Within optB88-vdW, Sc6Ru4FeCo (space group P4/mmm, no. 123) (under uniaxial strain of +1% in the [100] direction) is found to have a net magnetic moment μ of 0.1 Bohr magnetons per atom.
Within MACE-MPA-0 (machine-learned potential), TaNb2MoCo8 (space group P3m1, no. 156) is found to have a Hill shear modulus of 75.81 GPa, an isotropic Young's modulus in the Voigt–Reuss–Hill (VRH) scheme of 203.7 GPa, a C11 of 332.2 GPa, a C12 of 166.6 GPa, a C13 of 159.1 GPa and a C33 of 315.5 GPa.
Within DFT-LDA, Ca7Bi3O2 (space group I4/mmm, no. 139) is found to have a N(E) within ~0.4 eV of EF of 0.450 states/eV per atom.
TiNi6Ge (space group P4/mmm) was studied in GGA-PBEsol, where its heat of formation equals -0.4 eV atom⁻¹.
Pt5Ni (space group P4/mmm, no. 123) ((001)-layered antiferromagnetic order) was studied in HISS (remark: doubtful: it includes the strain energy of another functional's geometry), where its total energy minus that of the run with ferromagnetic starting moments equals 71.92 meV per Ni atom.
TiFeSi2 (space group Fm-3m, no. 225) was studied in RPA@PBEsol (remark: doubtful: it includes the strain energy of another functional's geometry), where its heat of formation equals -0.1 eV atom⁻¹.
Within GGA-PBEsol, LaInZnTe3 (space group Cmcm, no. 63) is found to have a heat of formation of -0.8 eV atom⁻¹.
Within GGA-PBEsol, CaCoF5 (space group C2/m, no. 12) (under biaxial strain of -3% in the (001) plane) (remark: doubtful: the gap is so narrow that the bands may be crossed or inverted) is found to have a calculated bandgap energy of 0.1 eV.
Ta2MoO8 (space group Cmm2) (at 10 GPa) was studied in optB88-vdW, where its reciprocal of the direction-averaged inverse hole effective mass equals 2.222 m₀.
Within r²SCAN, CaPbHfNbO6 (space group P4/nmm, no. 129) is found to have a theoretical density of 7.626 g cm⁻³, an average distance from each atom to its closest neighbor of 2.169 Å, a unit-cell edge length a of 5.733 Å, a lattice parameter c of 8.143 Å and an average nearest-neighbor distance at the 12-coordinate Ca site of 2.817 Å.
Within r2SCAN+SOC, WAl5 (space group R32, no. 155) (under biaxial strain of +1% in the (10-10) plane) is found to have a V/N of 15 Å^3/atom.
Within GGA-PBEsol, YbPt5 (space group Cm, no. 8) (+2% biaxial strain parallel to (001), zero out-of-plane strain) (remark: doubtful: the average over energy may be far from the value at the Fermi level itself, and can even change the other way) is found to have a N(E) within ~0.2 eV of EF of 3.324 states/eV per atom.
Within HSE, Bi6WO12 (space group R-3, no. 148) is found to have a calculated smallest direct gap of 3.716 eV.
Within r2SCAN+rVV10, HfTa2TiO8 (space group P2/m, no. 10) (pressure: 7.5 GPa) is found to have a net magnetic moment μ of 0.2 Bohr magnetons per atom.
Within TASK, GaS (space group R-3m) is found to have a reciprocal of the direction-averaged inverse hole effective mass of 0.638 m₀.
Within GGA-PBEsol, LaIrPd (space group Imma, no. 74) (+4.5% biaxial strain parallel to (001), zero out-of-plane strain) is found to have a N(E) within ~0.2 eV of EF of 0.715 states/eV per atom, an E_strain of 70.35 meV per atom and a half-trace of the in-plane stress tensor (compression negative) of 11.82 GPa.
Within GGA-PBEsol, Fe3Co3Ni4 (space group P3m1) is found to have a heat of formation of 0.0 eV atom⁻¹.
MnFe5Cd4 (space group P4/mmm, no. 123) (constrained to the MnFe5Ga4 lattice) was studied in OFR2, where its net magnetic moment μ equals 1.1 Bohr magnetons per atom.
Within r²SCAN, Rb3K2LiSb2 (space group R-3m) is found to have a C33 of 32.78 GPa, a C44 of 2.55 GPa, a polycrystalline Poisson's ratio ν (Hill average) of 0.301, an aggregate compressional wave velocity VP of 2.634 km s⁻¹, a vt (polycrystal) of 1.405 km s⁻¹ and a ΘD (elastic) of 136.9 K.
Within r2SCAN+SOC, hexagonal Pu2O3 is found to have a net magnetic moment μ of 1.9 Bohr magnetons per atom.
Within SCAN+rVV10, MgCd3S2Se2 (space group R3m, no. 160) is found to have an electron effective mass of 0.15 m₀.
Within GGA-PBEsol, Sn3ZnS4 (space group Pm-3m) is found to have a N(E) within ~0.2 eV of EF of 0.210 states/eV per atom, a Hill shear modulus of 28.46 GPa, an isotropic Young's modulus in the Voigt–Reuss–Hill (VRH) scheme of 74.49 GPa, a C11 of 146.6 GPa, a C12 of 24.05 GPa and a C44 of 16.05 GPa.
Within r²SCAN, MgMnO3 (space group Cmcm, no. 63) (remark: not the ground state) is found to have a V/N of 14 Å^3/atom.
Within r²SCAN, Rb3KNa2Li2Te4 (space group Fmm2, no. 42) is found to have an electron effective mass of 0.25 m₀.